First-principles data

According to r²SCAN+rVV10, a 2D sheet of SiSTe (P2$_1$/c) (2 monolayers) has an E$_{vac}$ − E$_{VBM}$ of 5.88 eV.
At the HISS level, a (100)-oriented surface of Cs$_2$ReFBr$_5$ (I4mm) (3.7 Å thick layer) (remark: not the ground state) shows a theoretical E$_g$ of 3.79 eV.